Simulation summary

At the LAK + Boltzmann transport with a constant relaxation time level, hexagonal Pt$_{2}$Si$_{3}$ (space group P6$_{3}$/mmc) (r2SCAN structure) (remark: the same calculation in r2SCAN missed its lab check on Hall coefficients for a constant mean free path) shows an ordinary R$_{H}$ at 295 K (H ∥ a, low-field limit, negative if electron-like) of 3.79 ×10⁻¹⁰ m³/C, a 295 K low-field ordinary Hall coefficient (B along c, electrons negative, holes positive) of 1.44 ×10⁻¹⁰ m³/C and an ordinary Hall coefficient R$_{0}$ in the weak-field limit at 295 K, averaged over directions (negative for electron-like carriers) of 3.01 ×10⁻¹⁰ m³/C.
At the r²SCAN + Boltzmann transport with a constant mean free path level, rhombohedral Al$_{7}$Au$_{3}$Lu (space group R$\bar{3}$c) (r2SCAN structure) (remark: this method missed its lab check; so anisotropic that a polycrystal's value can lie far from the mean) shows an ordinary R$_{H}$ at 295 K (H ∥ a, low-field limit, negative if electron-like) of 11.3 ×10⁻¹⁰ m³/C, a 295 K low-field ordinary Hall coefficient (B along c, electrons negative, holes positive) of 5.15 ×10⁻¹⁰ m³/C and an ordinary Hall coefficient R$_{0}$ in the weak-field limit at 295 K, averaged over directions (negative for electron-like carriers) of 9.26 ×10⁻¹⁰ m³/C.
According to PBEsol + Boltzmann transport with a constant mean free path, hexagonal SnCu$_{3}$ (space group P6$_{3}$/mmc) (r2SCAN structure) (remark: the same calculation in r2SCAN missed its lab check) has an ordinary R$_{H}$ at 295 K (H ∥ a, low-field limit, negative if electron-like) of 1.42 ×10⁻¹⁰ m³/C, a 295 K low-field ordinary Hall coefficient (B along c, electrons negative, holes positive) of 1.87 ×10⁻¹⁰ m³/C and an ordinary Hall coefficient R$_{0}$ in the weak-field limit at 295 K, averaged over directions (negative for electron-like carriers) of 1.57 ×10⁻¹⁰ m³/C.
At the LAK + Boltzmann transport with a constant mean free path level, hexagonal NiMoP$_{2}$ (space group P6$_{3}$/mmc) (r2SCAN structure) (remark: the same calculation in r2SCAN missed its lab check; the mean Hall coefficient's sign depends on the scattering that is assumed) shows an ordinary R$_{H}$ at 295 K (H ∥ a, low-field limit, negative if electron-like) of 2.87 ×10⁻¹⁰ m³/C, a 295 K low-field ordinary Hall coefficient (B along c, electrons negative, holes positive) of -11.1 ×10⁻¹⁰ m³/C and an ordinary Hall coefficient R$_{0}$ in the weak-field limit at 295 K, averaged over directions (negative for electron-like carriers) of -1.78 ×10⁻¹⁰ m³/C.
According to PBEsol + Boltzmann transport with a constant mean free path, V5SiB2 (space group I4/mcm) (r2SCAN structure) (remark: the same calculation in r2SCAN missed its lab check) has an ordinary R$_{H}$ at 295 K (H ∥ a, low-field limit, negative if electron-like) of 3.89 ×10⁻¹⁰ m³/C, a 295 K low-field ordinary Hall coefficient (B along c, electrons negative, holes positive) of 4.39 ×10⁻¹⁰ m³/C and an ordinary Hall coefficient R$_{0}$ in the weak-field limit at 295 K, averaged over directions (negative for electron-like carriers) of 4.06 ×10⁻¹⁰ m³/C.
According to r²SCAN + Boltzmann transport with a constant mean free path, tetragonal Sn$_{2}$Au$_{2}$Ba (space group P4/nmm) (r2SCAN structure) (remark: this method missed its lab check; so anisotropic that a polycrystal's value can lie far from the mean) has an ordinary R$_{H}$ at 295 K (H ∥ a, low-field limit, negative if electron-like) of 4.28 ×10⁻¹⁰ m³/C, a 295 K low-field ordinary Hall coefficient (B along c, electrons negative, holes positive) of -1.65 ×10⁻¹⁰ m³/C and an ordinary Hall coefficient R$_{0}$ in the weak-field limit at 295 K, averaged over directions (negative for electron-like carriers) of 2.30 ×10⁻¹⁰ m³/C.
According to PBEsol + Boltzmann transport with a constant mean free path, D022 Al3Hf (space group I4/mmm) (r2SCAN structure) (remark: the same calculation in r2SCAN missed its lab check; a component's sign depends on the scattering that is assumed) has an ordinary R$_{H}$ at 295 K (H ∥ a, low-field limit, negative if electron-like) of 2.26 ×10⁻¹⁰ m³/C, a 295 K low-field ordinary Hall coefficient (B along c, electrons negative, holes positive) of 2.67 ×10⁻¹⁰ m³/C and an ordinary Hall coefficient R$_{0}$ in the weak-field limit at 295 K, averaged over directions (negative for electron-like carriers) of 2.40 ×10⁻¹⁰ m³/C.
According to PBEsol + Boltzmann transport with a constant mean free path, cubic In$_{2}$PdLi (space group Fm$\bar{3}$m) (r2SCAN structure) (remark: the same calculation in r2SCAN missed its lab check) has an initial slope dρ_H/dB of the ordinary Hall resistivity at 295 K (negative if electron-like) of 0.598 ×10⁻¹⁰ m³/C.
According to LAK + Boltzmann transport with a constant mean free path, antifluorite Rh$_{2}$As (r2SCAN structure) (remark: the same calculation in r2SCAN missed its lab check) has an initial slope dρ_H/dB of the ordinary Hall resistivity at 295 K (negative if electron-like) of 2.76 ×10⁻¹⁰ m³/C.
According to LAK + Boltzmann transport with a constant relaxation time, hexagonal La$_{2}$B$_{3}$Cl (space group P$\bar{6}$m2) (r2SCAN structure) (remark: the same calculation in r2SCAN missed its lab check on Hall coefficients for a constant mean free path; the mean Hall coefficient's sign depends on the scattering that is assumed) has an ordinary R$_{H}$ at 295 K (H ∥ a, low-field limit, negative if electron-like) of 6.50 ×10⁻¹⁰ m³/C, a 295 K low-field ordinary Hall coefficient (B along c, electrons negative, holes positive) of 34.2 ×10⁻¹⁰ m³/C and an ordinary Hall coefficient R$_{0}$ in the weak-field limit at 295 K, averaged over directions (negative for electron-like carriers) of 15.7 ×10⁻¹⁰ m³/C.
According to r²SCAN + Boltzmann transport with a constant relaxation time, hexagonal Ir$_{3}$ScB$_{4}$ (space group P6$_{3}$/m) (r2SCAN structure) (remark: this method missed its lab check on Hall coefficients for a constant mean free path) has an ordinary R$_{H}$ at 295 K (H ∥ a, low-field limit, negative if electron-like) of 48.3 ×10⁻¹⁰ m³/C, a 295 K low-field ordinary Hall coefficient (B along c, electrons negative, holes positive) of 19.0 ×10⁻¹⁰ m³/C and an ordinary Hall coefficient R$_{0}$ in the weak-field limit at 295 K, averaged over directions (negative for electron-like carriers) of 38.5 ×10⁻¹⁰ m³/C.
At the PBEsol + Boltzmann transport with a constant relaxation time level, rhombohedral Al$_{7}$Ag$_{2}$Ca$_{3}$ (space group R$\bar{3}$m) (r2SCAN structure) (remark: the same calculation in r2SCAN missed its lab check on Hall coefficients for a constant mean free path; the mean Hall coefficient's sign depends on the scattering that is assumed) shows an ordinary R$_{H}$ at 295 K (H ∥ a, low-field limit, negative if electron-like) of -0.851 ×10⁻¹⁰ m³/C, a 295 K low-field ordinary Hall coefficient (B along c, electrons negative, holes positive) of 1.68 ×10⁻¹⁰ m³/C and an ordinary Hall coefficient R$_{0}$ in the weak-field limit at 295 K, averaged over directions (negative for electron-like carriers) of -0.008 ×10⁻¹⁰ m³/C.
At the r²SCAN + SOC + Boltzmann transport with a constant relaxation time level, TiAl3-type Ga$_{3}$Nb (r2SCAN structure) (remark: the same calculation in r2SCAN missed its lab check on Hall coefficients for a constant mean free path) shows an ordinary R$_{H}$ at 295 K (H ∥ a, low-field limit, negative if electron-like) of -30.9 ×10⁻¹⁰ m³/C, a 295 K low-field ordinary Hall coefficient (B along c, electrons negative, holes positive) of 68.1 ×10⁻¹⁰ m³/C and an ordinary Hall coefficient R$_{0}$ in the weak-field limit at 295 K, averaged over directions (negative for electron-like carriers) of 2.08 ×10⁻¹⁰ m³/C.
At the r²SCAN + Boltzmann transport with a constant mean free path level, monoclinic Au$_{4}$Ca$_{5}$ (space group P2$_{1}$/c) (r2SCAN structure, axes c < a < b) (remark: this method missed its lab check; the bands' parts of the mean Hall coefficient nearly cancel, so unequal scattering could change even its sign) shows an ordinary Hall coefficient R$_{0}$ in the weak-field limit at 295 K, averaged over directions (negative for electron-like carriers) of -2.23 ×10⁻¹⁰ m³/C.
At the PBEsol + Boltzmann transport with a constant relaxation time level, monoclinic Pt$_{2}$Ca$_{5}$ (space group C2/c) (r2SCAN structure, axes b < c < a) (remark: the same calculation in r2SCAN missed its lab check on Hall coefficients for a constant mean free path) shows an ordinary Hall coefficient R$_{0}$ in the weak-field limit at 295 K, averaged over directions (negative for electron-like carriers) of -3.10 ×10⁻¹⁰ m³/C.
At the PBEsol + Boltzmann transport with a constant relaxation time level, Lu2NiSn6 (space group Cmmm) (r2SCAN structure, axes a < c < b) (remark: the same calculation in r2SCAN missed its lab check on Hall coefficients for a constant mean free path; a component's sign depends on the scattering that is assumed; so anisotropic that a polycrystal's value can lie far from the mean) shows an ordinary R$_{H}$ at 295 K (H ∥ a, low-field limit, negative if electron-like) of 2.46 ×10⁻¹⁰ m³/C, an ordinary Hall coefficient for B ∥ b and ω$_{cτ}$ ≪ 1 at 295 K (R$_{H}$ < 0 for electrons) of 0.128 ×10⁻¹⁰ m³/C, a 295 K low-field ordinary Hall coefficient (B along c, electrons negative, holes positive) of 0.108 ×10⁻¹⁰ m³/C and an ordinary Hall coefficient R$_{0}$ in the weak-field limit at 295 K, averaged over directions (negative for electron-like carriers) of 0.898 ×10⁻¹⁰ m³/C.
According to PBEsol + Boltzmann transport with a constant mean free path, CsCl-type HgLu (space group Pm$\bar{3}$m) (r2SCAN structure) (remark: the same calculation in r2SCAN missed its lab check) has an initial slope dρ_H/dB of the ordinary Hall resistivity at 295 K (negative if electron-like) of 1.07 ×10⁻¹⁰ m³/C.
At the PBEsol + Boltzmann transport with a constant mean free path level, tetragonal zirconium dihydride (r2SCAN structure) (remark: the same calculation in r2SCAN missed its lab check) shows an ordinary R$_{H}$ at 295 K (H ∥ a, low-field limit, negative if electron-like) of -1.47 ×10⁻¹⁰ m³/C, a 295 K low-field ordinary Hall coefficient (B along c, electrons negative, holes positive) of -8.51 ×10⁻¹⁰ m³/C and an ordinary Hall coefficient R$_{0}$ in the weak-field limit at 295 K, averaged over directions (negative for electron-like carriers) of -3.81 ×10⁻¹⁰ m³/C.
At the LAK + Boltzmann transport with a constant relaxation time level, orthorhombic AuY (space group Cmcm) (r2SCAN structure, axes a < c < b) (remark: the same calculation in r2SCAN missed its lab check on Hall coefficients for a constant mean free path; the mean Hall coefficient's sign depends on the scattering that is assumed) shows an ordinary R$_{H}$ at 295 K (H ∥ a, low-field limit, negative if electron-like) of -5.98 ×10⁻¹⁰ m³/C, an ordinary Hall coefficient for B ∥ b and ω$_{cτ}$ ≪ 1 at 295 K (R$_{H}$ < 0 for electrons) of 0.280 ×10⁻¹⁰ m³/C, a 295 K low-field ordinary Hall coefficient (B along c, electrons negative, holes positive) of 5.08 ×10⁻¹⁰ m³/C and an ordinary Hall coefficient R$_{0}$ in the weak-field limit at 295 K, averaged over directions (negative for electron-like carriers) of -0.208 ×10⁻¹⁰ m³/C.
According to r²SCAN + SOC + Boltzmann transport with a constant mean free path, hexagonal GaPtHf (space group P$\bar{6}$2c) (r2SCAN structure) (remark: the same calculation in r2SCAN missed its lab check; a component's sign depends on the scattering that is assumed; so anisotropic that a polycrystal's value can lie far from the mean) has an ordinary R$_{H}$ at 295 K (H ∥ a, low-field limit, negative if electron-like) of -1.70 ×10⁻¹⁰ m³/C, a 295 K low-field ordinary Hall coefficient (B along c, electrons negative, holes positive) of 1.35 ×10⁻¹⁰ m³/C and an ordinary Hall coefficient R$_{0}$ in the weak-field limit at 295 K, averaged over directions (negative for electron-like carriers) of -0.681 ×10⁻¹⁰ m³/C.
According to HSE06 + Boltzmann transport with a constant mean free path, Rb3Cu8S6 (space group C2/m) (r2SCAN structure, axes b < c < a) (remark: the same calculation in r2SCAN missed its lab check; so anisotropic that a polycrystal's value can lie far from the mean) has an ordinary Hall coefficient R$_{0}$ in the weak-field limit at 295 K, averaged over directions (negative for electron-like carriers) of -4.23 ×10⁻¹⁰ m³/C.
At the HSE06 + Boltzmann transport with a constant mean free path level, Nb4CuSi (space group P4/mcc) (r2SCAN structure) (remark: the same calculation in r2SCAN missed its lab check; the mean Hall coefficient's sign depends on the scattering that is assumed; so anisotropic that a polycrystal's value can lie far from the mean) shows an ordinary R$_{H}$ at 295 K (H ∥ a, low-field limit, negative if electron-like) of -2.32 ×10⁻¹⁰ m³/C, a 295 K low-field ordinary Hall coefficient (B along c, electrons negative, holes positive) of 3.29 ×10⁻¹⁰ m³/C and an ordinary Hall coefficient R$_{0}$ in the weak-field limit at 295 K, averaged over directions (negative for electron-like carriers) of -0.454 ×10⁻¹⁰ m³/C.
At the LAK + Boltzmann transport with a constant mean free path level, tetragonal CuLaSb$_{2}$ (space group P4/nmm) (r2SCAN structure) (remark: the same calculation in r2SCAN missed its lab check; without dispersion, so weakly bound layers or chains may lie too far apart; the mean Hall coefficient's sign depends on the scattering that is assumed; so anisotropic that a polycrystal's value can lie far from the mean) shows an ordinary R$_{H}$ at 295 K (H ∥ a, low-field limit, negative if electron-like) of 11.4 ×10⁻¹⁰ m³/C, a 295 K low-field ordinary Hall coefficient (B along c, electrons negative, holes positive) of 5.79 ×10⁻¹⁰ m³/C and an ordinary Hall coefficient R$_{0}$ in the weak-field limit at 295 K, averaged over directions (negative for electron-like carriers) of 9.56 ×10⁻¹⁰ m³/C.
At the r²SCAN + Boltzmann transport with a constant relaxation time level, tetragonal Zn$_{2}$CaSi$_{2}$ (space group I4/mmm) (r2SCAN structure) (remark: this method missed its lab check on Hall coefficients for a constant mean free path; a component's sign depends on the scattering that is assumed) shows an ordinary R$_{H}$ at 295 K (H ∥ a, low-field limit, negative if electron-like) of 5.29 ×10⁻¹⁰ m³/C, a 295 K low-field ordinary Hall coefficient (B along c, electrons negative, holes positive) of 1.63 ×10⁻¹⁰ m³/C and an ordinary Hall coefficient R$_{0}$ in the weak-field limit at 295 K, averaged over directions (negative for electron-like carriers) of 4.07 ×10⁻¹⁰ m³/C.
At the RPBE + Boltzmann transport with electron-phonon scattering level, Li (space group Fm-3m) (remark: the same calculation in r2SCAN missed its lab check on Hall coefficients for a constant mean free path) shows an initial slope dρ_H/dB of the ordinary Hall resistivity at 295 K (negative if electron-like) of -1.26 ×10⁻¹⁰ m³/C and a phonon-limited Hall mobility μ$_{H}$ at 295 K of 14 cm²/Vs.
At the LAK + Boltzmann transport with a constant mean free path level, D019 Ni$_{3}$Zr (space group P6$_{3}$/mmc) (r2SCAN structure) (remark: the same calculation in r2SCAN missed its lab check; a component's sign depends on the scattering that is assumed; so anisotropic that a polycrystal's value can lie far from the mean) shows an ordinary R$_{H}$ at 295 K (H ∥ a, low-field limit, negative if electron-like) of -6.51 ×10⁻¹⁰ m³/C, a 295 K low-field ordinary Hall coefficient (B along c, electrons negative, holes positive) of 17.7 ×10⁻¹⁰ m³/C and an ordinary Hall coefficient R$_{0}$ in the weak-field limit at 295 K, averaged over directions (negative for electron-like carriers) of 1.55 ×10⁻¹⁰ m³/C.
At the RPBE + Boltzmann transport with electron-phonon scattering level, orthorhombic CoLuC$_{2}$ (space group Amm2) (axes a < b < c) (remark: the same calculation in r2SCAN missed its lab check on Hall coefficients for a constant mean free path; so anisotropic that a polycrystal's value can lie far from the mean) shows an ordinary R$_{H}$ at 295 K (H ∥ a, low-field limit, negative if electron-like) of 6.25 ×10⁻¹⁰ m³/C, an ordinary Hall coefficient for B ∥ b and ω$_{cτ}$ ≪ 1 at 295 K (R$_{H}$ < 0 for electrons) of -0.438 ×10⁻¹⁰ m³/C, a 295 K low-field ordinary Hall coefficient (B along c, electrons negative, holes positive) of -4.19 ×10⁻¹⁰ m³/C and an ordinary Hall coefficient R$_{0}$ in the weak-field limit at 295 K, averaged over directions (negative for electron-like carriers) of 0.541 ×10⁻¹⁰ m³/C.
At the HSE06 + Boltzmann transport with a constant mean free path level, rock-salt scandium monoselenide (r2SCAN structure) (remark: the same calculation in r2SCAN missed its lab check; the lattice has imaginary phonons at 295 K in one or more functionals) shows an initial slope dρ_H/dB of the ordinary Hall resistivity at 295 K (negative if electron-like) of -2.03 ×10⁻¹⁰ m³/C.
According to PBEsol + Boltzmann transport with a constant relaxation time, hexagonal Rh$_{3}$Y (space group P6$_{3}$/mmc) (r2SCAN structure) (remark: the same calculation in r2SCAN missed its lab check on Hall coefficients for a constant mean free path) has an ordinary R$_{H}$ at 295 K (H ∥ a, low-field limit, negative if electron-like) of -1.43 ×10⁻¹⁰ m³/C, a 295 K low-field ordinary Hall coefficient (B along c, electrons negative, holes positive) of 2.03 ×10⁻¹⁰ m³/C and an ordinary Hall coefficient R$_{0}$ in the weak-field limit at 295 K, averaged over directions (negative for electron-like carriers) of -0.279 ×10⁻¹⁰ m³/C.
At the HSE06 + Boltzmann transport with a constant mean free path level, hexagonal Al$_{9}$Ni$_{2}$Ba (space group P6/mmm) (r2SCAN structure) (remark: the same calculation in r2SCAN missed its lab check; a component's sign depends on the scattering that is assumed) shows an ordinary R$_{H}$ at 295 K (H ∥ a, low-field limit, negative if electron-like) of -1.15 ×10⁻¹⁰ m³/C, a 295 K low-field ordinary Hall coefficient (B along c, electrons negative, holes positive) of 2.58 ×10⁻¹⁰ m³/C and an ordinary Hall coefficient R$_{0}$ in the weak-field limit at 295 K, averaged over directions (negative for electron-like carriers) of 0.092 ×10⁻¹⁰ m³/C.
At the r²SCAN + SOC + Boltzmann transport with a constant mean free path level, tetragonal Nb$_{5}$Si$_{3}$ (pentaniobium trisilicide) (space group I4/mcm) (r2SCAN structure) (remark: the same calculation in r2SCAN missed its lab check) shows an ordinary R$_{H}$ at 295 K (H ∥ a, low-field limit, negative if electron-like) of -4.60 ×10⁻¹⁰ m³/C, a 295 K low-field ordinary Hall coefficient (B along c, electrons negative, holes positive) of -6.04 ×10⁻¹⁰ m³/C and an ordinary Hall coefficient R$_{0}$ in the weak-field limit at 295 K, averaged over directions (negative for electron-like carriers) of -5.08 ×10⁻¹⁰ m³/C.
According to LAK + Boltzmann transport with a constant relaxation time, CaPdIn4 (space group Cmcm) (r2SCAN structure, axes a < c < b) (remark: the same calculation in r2SCAN missed its lab check on Hall coefficients for a constant mean free path) has an ordinary R$_{H}$ at 295 K (H ∥ a, low-field limit, negative if electron-like) of 0.381 ×10⁻¹⁰ m³/C, an ordinary Hall coefficient for B ∥ b and ω$_{cτ}$ ≪ 1 at 295 K (R$_{H}$ < 0 for electrons) of -0.061 ×10⁻¹⁰ m³/C, a 295 K low-field ordinary Hall coefficient (B along c, electrons negative, holes positive) of 1.86 ×10⁻¹⁰ m³/C and an ordinary Hall coefficient R$_{0}$ in the weak-field limit at 295 K, averaged over directions (negative for electron-like carriers) of 0.726 ×10⁻¹⁰ m³/C.